r2SCAN meta-GGA gives C15 TaCo2 (Fd-3m) a mean on-site interatomic force constant (IFC) for Ta of 137 N/m and a mean on-site interatomic force constant (IFC) for Co of 200 N/m. r2SCAN meta-GGA gives Eu(OH)Br (C2/m) a mean on-site interatomic force constant (IFC) for Eu of 107 N/m, a mean on-site interatomic force constant (IFC) for O of 342 N/m, a mean on-site interatomic force constant (IFC) for H of 277 N/m and a mean on-site interatomic force constant (IFC) for Br of 41 N/m. r2SCAN meta-GGA predicts that tetragonal K3O(NO2) (I4cm) has a mean on-site interatomic force constant (IFC) for K of 38 N/m, a mean on-site interatomic force constant (IFC) for N of 527 N/m and a mean on-site interatomic force constant (IFC) for O of 220 N/m. r2SCAN meta-GGA predicts that alpha-NaAlO2 (R-3m) has a mean on-site interatomic force constant (IFC) for Na of 93 N/m, a mean on-site interatomic force constant (IFC) for Al of 321 N/m and a mean on-site interatomic force constant (IFC) for O of 245 N/m. r2SCAN meta-GGA predicts that orthorhombic BaB2S3O13 (Pnma) has a mean on-site interatomic force constant (IFC) for Ba of 98 N/m, a mean on-site interatomic force constant (IFC) for B of 482 N/m, a mean on-site interatomic force constant (IFC) for S of 1276 N/m and a mean on-site interatomic force constant (IFC) for O of 412 N/m. r2SCAN meta-GGA predicts that hexagonal YNb3S6 (P63/mcm) has a mean on-site interatomic force constant (IFC) for Y of 127 N/m, a mean on-site interatomic force constant (IFC) for Nb of 325 N/m and a mean on-site interatomic force constant (IFC) for S of 179 N/m. r2SCAN+rVV10 predicts that monoclinic BaTeF (C2/m) has a mean on-site interatomic force constant (IFC) for Ba of 81 N/m, a mean on-site interatomic force constant (IFC) for Te of 87 N/m and a mean on-site interatomic force constant (IFC) for F of 48 N/m. r2SCAN meta-GGA predicts that monoclinic Ba2CuGaS4 (P21/m) has a mean on-site interatomic force constant (IFC) for Ba of 69 N/m, a mean on-site interatomic force constant (IFC) for Cu of 47 N/m, a mean on-site interatomic force constant (IFC) for Ga of 168 N/m and a mean on-site interatomic force constant (IFC) for S of 102 N/m. r2SCAN meta-GGA predicts that tetragonal CaAg2Ge2 (I4/mmm) has a mean on-site interatomic force constant (IFC) for Ca of 47 N/m, a mean on-site interatomic force constant (IFC) for Ag of 66 N/m and a mean on-site interatomic force constant (IFC) for Ge of 117 N/m. r2SCAN+U gives rhombohedral ZnNiF6 (R-3) a mean on-site interatomic force constant (IFC) for Zn of 164 N/m, a mean on-site interatomic force constant (IFC) for Ni of 715 N/m and a mean on-site interatomic force constant (IFC) for F of 159 N/m. r2SCAN+rVV10 gives triclinic Sb2S3 (P-1) a mean on-site interatomic force constant (IFC) for Sb of 159 N/m and a mean on-site interatomic force constant (IFC) for S of 113 N/m. r2SCAN meta-GGA predicts that tetragonal Sr2SiO3Cl2 (I4/m) has a mean on-site interatomic force constant (IFC) for Sr of 98 N/m, a mean on-site interatomic force constant (IFC) for Si of 740 N/m, a mean on-site interatomic force constant (IFC) for O of 306 N/m and a mean on-site interatomic force constant (IFC) for Cl of 51 N/m. r2SCAN+rVV10 gives Cu2MnAlTe4 (I-42m) a mean on-site interatomic force constant (IFC) for Cu of 76 N/m, a mean on-site interatomic force constant (IFC) for Mn of 102 N/m, a mean on-site interatomic force constant (IFC) for Al of 126 N/m and a mean on-site interatomic force constant (IFC) for Te of 121 N/m. r2SCAN meta-GGA gives orthorhombic La3GaO6 (Cmc21) a mean on-site interatomic force constant (IFC) for La of 199 N/m, a mean on-site interatomic force constant (IFC) for Ga of 343 N/m and a mean on-site interatomic force constant (IFC) for O of 149 N/m. r2SCAN meta-GGA predicts that rhombohedral Ca3TeO6 (R-3) has a mean on-site interatomic force constant (IFC) for Ca of 136 N/m, a mean on-site interatomic force constant (IFC) for Te of 772 N/m and a mean on-site interatomic force constant (IFC) for O of 206 N/m. r2SCAN meta-GGA gives monoclinic Ga7BN8 (Cm) a mean on-site interatomic force constant (IFC) for Ga of 322 N/m, a mean on-site interatomic force constant (IFC) for B of 238 N/m and a mean on-site interatomic force constant (IFC) for N of 325 N/m.